Calculated properties

harmonic transition-state theory on optB88-vdW//rev-vdW-DF2 run on formation of surface-bound Al(Me-amd) and CH₃ species from adsorbed Al(Me-amd)(CH₃) on the Al/Co-terminated (110) facet of CoAl, Me-amd: N,N'-dimethylacetamidinate (remark: the same calculation in rev-vdW-DF2 missed its lab check on barriers) finished: log10 of the forward rate coefficient in s⁻¹ at 200 °C = 10.7, log10 of the forward rate coefficient in s⁻¹ at 300 °C = 11.2, log10 of the forward rate coefficient in s⁻¹ at 400 °C = 11.5, log10 of the site-normalized backward rate constant in s⁻¹ at unit coverages, 300 °C = 8.8
HSE06 run on tetragonal (P42/nmc) ZrO2 with Y on 12.5% of the cation sites and compensating vacancies on 3.12% of the O sites, with the dopants clustered on neighbouring sites, stress-free, Zr28Y4O62 cell (remark: not checked against measurements) finished: computed Eg (counting any defect levels) = 5.36 eV
harmonic transition-state theory on rev-vdW-DF2 run on dissociation of adsorbed CH₃CH₂OH into adsorbed CH₃CHOH and H on Ni(111) (remark: this method missed its lab check on barriers) finished: log10 of the forward rate coefficient in s⁻¹ at 200 °C = 6.4, log10 of the forward rate coefficient in s⁻¹ at 300 °C = 7.5, log10 of the forward rate coefficient in s⁻¹ at 400 °C = 8.3, log10 of the site-normalized backward rate constant in s⁻¹ at unit coverages, 300 °C = 8.0, log10 of the reaction probability per gas-surface collision at 300 °C = -3.4
ωB97M-V//ωB97X-D3(BJ) run on homogeneous gas-phase protolytic reaction between InCl₃ and HCOOH producing In(HCOO)Cl₂ and HCl finished: ΔH_rxn at 298 K = -3.8 kJ/mol, reaction Gibbs free energy (T = 100 °C, p = 1 bar) = 5.5 kJ/mol, reaction Gibbs free energy (T = 200 °C, p = 1 bar) = 7.9 kJ/mol, reaction Gibbs free energy (T = 300 °C, p = 1 bar) = 10.3 kJ/mol, reaction Gibbs free energy (T = 400 °C, p = 1 bar) = 12.5 kJ/mol
ωB97M-V//r2SCAN+rVV10 run on fluorinated β-phase Ga₂O₃(010) with 11.6 F per square nanometre, reaction Ga* + F* + SiCl4(g) → GaCl* + SiFCl3(g) at a top Ga atom (originally bonded to 3 F and 2 O), 1.37 nm² surface cell (remark: not checked against measurements; the surface is metastable, as it has a lower form) finished: reaction energy of ligand uptake = -0.91 eV
r²SCAN run on non-crystalline InGaZnO₄, O atom (bonded to 1 In, 1 Ga and 1 Zn; 2.77 Å from the defect) at an O vacancy holding one H (charge +1; as H on metal; the missing O was bonded to 1 Ga and 2 Zn; nearest metals Ga at 1.7 Å, Zn at 2.2 Å, Zn at 2.3 Å, Ga at 3.2 Å and Ga at 3.4 Å) (remark: such values missed their lab check; a learned potential made the glass) finished: nuclear quadrupole coupling constant C_Q of ¹⁷O = 5.23 MHz, quadrupolar asymmetry = 0.31
PBEsol (partly with r2SCAN force constants) + T-matrix and Boltzmann transport run on 4H-SiC in P63mc, Ru on Si's site, 4H polytype, hexagonal (h) Si site, neutral, 1e20 defects/cm³, averaged over directions (remark: the same calculation in r2SCAN missed its lab check; from a small supercell, whose images affect the defect strongly) finished: phonon heat conductivity at a temperature of 200 K = 252 W m⁻¹ K⁻¹, phonon heat conductivity at a temperature of 400 K = 123 W m⁻¹ K⁻¹, phonon heat conductivity at a temperature of 600 K = 85.4 W m⁻¹ K⁻¹
r2SCAN with half a core hole run on non-crystalline In₂O₃, O atom (neighbours In at 2.04 Å (which has 4 O), In at 2.08 Å (6 O), In at 2.15 Å (5 O); 2.31 Å from the defect) at an O vacancy (charge 0; the missing O was bonded to 4 In; nearest metals In at 1.8 Å, In at 2.0 Å, In at 2.6 Å, In at 3.0 Å and In at 3.7 Å), spectrum broadened by 1 eV, photon energies calibrated using the experimental ZnO peak (remark: such values missed their lab check; a learned potential made the glass; it may ionize in a larger cell) finished: rising-edge energy at 0.25 Mb in the O K-edge absorption spectrum = 530.73 eV, E_centroid (O K-edge XAS, 528–548 eV) = 538.22 eV, E_peak (O K-edge XAS, peak 1 of 4) = 532.9 eV, E_peak (O K-edge XAS, 2nd of 4 peaks) = 534.5 eV, hν at O K-edge XAS peak 3 of 4 = 537.3 eV, location of the 4th of 4 maxima in the O K-edge absorption cross-section = 539.6 eV
r2SCAN+rVV10 run on amorphous Al2O3 with 7.2 OH per nm², reaction [C2H3O2]* + Mo(C6H6)2 → [C2H3O2]Mo(C6H6)* + C6H6 at a full inhibitor layer of acetic acid (bound by AcOH + OH* → C2H3O2* + H2O; 5.4 per nm²), less one molecule per cell,, 1.11 nm² cell (remark: not checked against measurements; a lower path may exist; from a constrained structure, not a true saddle; one patch of a glass that a learned potential made; the constraint may raise the top; the reference layer relaxed to a lower form; the slab has a lower form; the true top may be higher) finished: ETS − EIS, with the adsorbed state as initial state (IS) = 2.48 eV
LAK on r2SCAN geometries run on amorphous In-Zn oxide (In:Zn = 1:2), O atom (bonded to 1 In and 3 Zn; 3.96 Å from the defect) at an O vacancy holding two H (charge +2; as one H on metal and a hydroxyl; the missing O was bonded to 2 In and 2 Zn; nearest metals Zn at 1.9 Å, In at 2.0 Å, In at 2.3 Å, Zn at 3.0 Å and Zn at 3.5 Å) (remark: such values missed their lab check; a learned potential made the glass; the sign means little, as η is near 1) finished: nuclear quadrupole coupling constant C_Q of ¹⁷O = -1.82 MHz
ωB97X-D3(BJ) run on gaseous GeH2(NHMe2), name: (dimethylamine)dihydridogermanium finished: ZPVE = 3.002 eV
r2SCAN+rVV10 run on PH₃ adsorption on the pristine TiN(111) slab with Ti termination, non-dissociative adsorption, θ = 1.08 nm⁻² (remark: the slab's magnetism is unchecked; the slab's magnetism is probably much exaggerated; at best metastable, as a reacted form is lower in r2SCAN+rVV10) finished: total Bader charge summed over the adsorbate atoms, net of nuclear charge = -1.02 e, adsorbate-induced work function change = -0.11 eV, adsorbate magnetic moment, Hirshfeld spin analysis, magnitude = 0.04 μB
HSE06//r2SCAN+rVV10 run on germanium (100) surface, initially bare with p(2×2) buckled dimers, with 0.8 × 10¹⁴ O atoms/cm² adsorbed, reaction 1/2 O2(g) → O(surface), 1.28 nm² surface cell (remark: r2SCAN+rVV10 missed its lab check on metals; a rebuilt layer, which a real surface needn't reach) finished: cumulative average reaction energy up to this coverage, starting from zero = -2.27 eV
rev-vdW-DF2//r2SCAN+rVV10 run on methylated amorphous SiO2 (a model of SiOCH), with 2.8 Si-CH3 and 1.4 OH per nm², reaction O-H* + Ti(NMe2)4 → O-Ti(NMe2)3* + HNMe2 (Ti(NMe2)4 = tetrakis(dimethylamido)titanium), 1.45 nm² cell (remark: not checked against measurements; one patch of a glass that a learned potential made; the slab may have a lower form) finished: adsorbed-product state energy with respect to the isolated reactants = -1.63 eV, ΔEr for non-interacting reactants going to non-interacting products = -1.30 eV, product desorption energy = 0.33 eV
r²SCAN run on amorphous In-Zn-O with In:Zn = 1:3, O atom (bonded to 1 In and 3 Zn; 3.90 Å from the defect) at interstitial H (charge +1; as a hydroxyl; nearest metals Zn at 2.4 Å, Zn at 2.5 Å, Zn at 2.6 Å, In at 2.7 Å and Zn at 2.8 Å) (remark: such values missed their lab check; a learned potential made the glass; includes a lasting rearrangement of the glass) finished: nuclear quadrupole coupling constant C_Q of ¹⁷O = 1.87 MHz, quadrupolar asymmetry = 0.60
RPBE-D3//r2SCAN+rVV10 run on RuCpEt(CO)2 adsorbed on β-Si3N4(0001) with 6.0 F and 6.0 NH per nm², non-dissociative adsorption, θ = 0.67 nm⁻² (remark: not checked against measurements) finished: adsorption energy E_ads (negative = exothermic) = -0.59 eV
PBEsol run on single Ru atom adsorbed on Ir(100) (remark: the same calculation in r2SCAN+rVV10 missed its lab check on barriers) finished: Ed (hopping, easiest direction) = 1.165 eV, Ea for exchange with a surface atom = 0.933 eV
optB86b-vdW on r2SCAN geometries run on ZrN in Fm3̄m, #225, solute Ti atoms, chemical-potential range limited by precipitation of the pure elements or by vacancies forming spontaneously, without other compounds as competing phases (remark: not checked against measurements) finished: equilibrium interstitial diffusion activation energy Q in the Zr-rich limit, measured from its lowest-energy site = 8.64 eV, equilibrium interstitial diffusion activation energy Q in the N-rich limit, measured from its lowest-energy site = 11.46 eV
PBE0-D3(BJ)//ωB97X-D3(BJ) run on the gas-phase dissociative ionization e⁻ + ZrCl(OMe)2 → ZrCl(OMe)⁺ + OCH3 + 2 e⁻ (remark: not checked against measurements) finished: thermodynamic threshold (T = 0 K) = 11.46 eV
scalar-relativistic LDA run on an isolated pair of neutral Al and Cu atoms, lowest electronic state found, classical scattering by the repulsive part of the potential, by centre-of-mass energy (remark: not checked against measurements) finished: momentum-transfer cross section at 100 eV = 2.81 Å², momentum-transfer cross section at 300 eV = 1.71 Å², momentum-transfer cross section at 1000 eV = 0.839 Å², momentum-transfer cross section at 3000 eV = 0.387 Å²
B2GP-PLYP-D3(BJ)//ωB97X-D3(BJ) run on gas-phase dissociative electron attachment e⁻ + MeNHNH2 → N2H3 + CH3⁻, parent molecule: methylhydrazine (remark: not checked against measurements) finished: thermodynamic threshold (T = 0 K) = 2.70 eV
PBE0-D3(BJ)//ωB97X-D3(BJ) run on gas-phase reaction HfCpCl3 + SiF(OSiH3)3 → HfCpCl2F + SiCl(OSiH3)3, second reactant: a molecular model of a fluoride; surface modeled: silica (remark: not checked against measurements; another of the model's groups binds in the highest saddle, which may lie too low) finished: Δ‡H at 298 K (singlet PES, referenced to separated reactants) = 54.6 kJ/mol
r²SCAN run on amorphous oxide with a metal composition of In:Ga:Zn = 1:4:1, In atom (neighbours O at 2.14, 2.15, 2.16, 2.22 and 2.23 Å; nearest metal Ga at 3.00 Å; 4.3 Å from the defect) at an O vacancy (charge +1; the missing O was bonded to 1 In and 2 Ga; nearest metals In at 1.2 Å, Ga at 2.6 Å, Ga at 3.1 Å, Ga at 3.3 Å and Zn at 3.4 Å) (remark: not checked against measurements; a learned potential made the glass; this method's Ga and In couplings were 30 to 70% too small in two measured radicals; the isotropic part lacks core polarization; this form is never the stable one in HSE06) finished: isotropic hyperfine parameter a for In-115 = 74.0 MHz, smallest-magnitude principal value of the ¹¹⁵In hyperfine tensor = 73.5 MHz, intermediate-magnitude principal value of the ¹¹⁵In hyperfine tensor = 74.0 MHz, ¹¹⁵In HFCC (largest-magnitude principal component) = 74.6 MHz
HSE06 on r2SCAN geometries run on amorphous oxide with a metal composition of In:Ga:Zn = 3:2:1, In atom (neighbours O at 2.15, 2.19, 2.21 and 2.24 Å; nearest metal Ga at 3.12 Å; 2.0 Å from the defect) with the most spin in its sphere at an O vacancy holding one H (charge 0; as H on metal; the missing O was bonded to 1 In, 1 Ga and 1 Zn; nearest metals Ga at 1.9 Å, In at 2.0 Å, Zn at 2.3 Å, In at 2.8 Å and Ga at 3.0 Å) (remark: a learned potential made the glass; it may ionize in a larger cell; this form is never the stable one in HSE06) finished: l = 0 component of the spin population in the atom's PAW augmentation sphere = 0.174 electrons, p-electron spin moment of the atom within its PAW sphere = 0.074 electrons, d contribution to the atomic spin moment inside the PAW sphere = 0.005 electrons
r²SCAN run on amorphous oxide with a metal composition of In:Ga:Zn = 2:1:1, O atom (bonded to 3 In and 1 Zn; 3.66 Å from the defect) at an O vacancy holding one H (charge -1; as H on metal; the missing O was bonded to 2 In and 1 Ga; nearest metals Ga at 1.5 Å, In at 1.7 Å, In at 2.3 Å, Ga at 3.8 Å and In at 3.9 Å) (remark: such values missed their lab check; a learned potential made the glass; metals trap two of the electrons, and in HSE06 such forms are almost never as stable as charge +1; the sign means little, as η is near 1) finished: nuclear quadrupole coupling constant C_Q of ¹⁷O = -2.97 MHz, quadrupolar asymmetry = 0.97
r2SCAN+rVV10 run on P21/c ZrO₂ with 6.25% of the cations replaced by Sc and 6.25% by Ta, stress-free, Zr₂₈Sc₂Ta₂O₆₄ SQS supercell, one configuration finished: CN_eff(Sc) = 6.5, average bond distance of Sc to its bonded neighbors = 2.150 Å, CN_eff(Zr) = 6.7, average bond distance of Zr to its bonded neighbors = 2.140 Å, CN_eff(Ta) = 6.7, average bond distance of Ta to its bonded neighbors = 2.046 Å
PBEsol run on perovskite SrTiO3 with 1 Sn for Ti in 8 formula units, stress-free, space group R3, pseudocubic axes a ≤ b ≤ c (remark: not checked against measurements) finished: a = 3.913 Å, b-axis length = 3.913 Å, c-axis length = 3.913 Å, V/f.u. = 59.91 Å^3, ⟨B–X–B⟩ angle (B = octahedral cation, X = bridging anion) = 167.7 deg, maximum absolute deviation of the lattice angles α, β, γ from 90° = 0.1 deg
r2SCAN-D4//ωB97X-D3(BJ) run on electron-impact ion-pair formation from gas-phase MoO₂ giving MoO⁺ and O⁻ (remark: not checked against measurements; a ground state's spin is unsure) finished: thermodynamic threshold (T = 0 K) = 12.74 eV
ωB97X-D3(BJ) run on gaseous SeO3⁻, doublet, anion of: selenium trioxide finished: ZPVE = 0.231 eV
HSE06 on r2SCAN geometries run on amorphous In-Ga-O with In:Ga = 1:2, In atom (bonded to 5 O at 2.06 to 2.31 Å), defect-free, melt-quenched sample 2 (remark: such values missed their lab check, which had only other elements; a learned potential made the glass) finished: ¹¹⁵In quadrupolar coupling constant C_Q = 323 MHz
r²SCAN run on amorphous oxide with a metal composition of In:Ga:Zn = 2:3:1, In atom (neighbours O at 2.07, 2.10, 2.17, 2.19 and 2.44 Å; nearest metal Ga at 3.13 Å; 2.13 Å from the defect) at an O vacancy (charge +1; the missing O was bonded to 1 In and 2 Ga; nearest metals Ga at 1.8 Å, In at 2.1 Å, Ga at 2.6 Å, Ga at 3.4 Å and Ga at 3.7 Å) (remark: a learned potential made the glass; this form is never the stable one in HSE06) finished: l = 0 component of the spin population in the atom's PAW augmentation sphere = 0.053 electrons, p-electron spin moment of the atom within its PAW sphere = 0.037 electrons, d contribution to the atomic spin moment inside the PAW sphere = 0.008 electrons
PBE0-D3(BJ)//ωB97X-D3(BJ) run on Re(OH)⁻ + OH channel of dissociative attachment to Re(OH)₂ in the gas phase (remark: not checked against measurements; includes a large, rough spin-orbit shift; a ground state's spin is unsure) finished: thermodynamic threshold (T = 0 K) = 3.81 eV